UMg3Y2N6 [C2/m] by r²SCAN → electron effective mass for density of states calculations 6.0 mₑ, Nc at 300 K 3.6e+20 cm⁻³, energy of the next conduction band above the lowest one 0.63 eV, hole effective mass 1.4 mₑ, hole density-of-states effective mass 2.5 mₑ, valence band effective density of states Nv at 300 K 9.9e+19 cm⁻³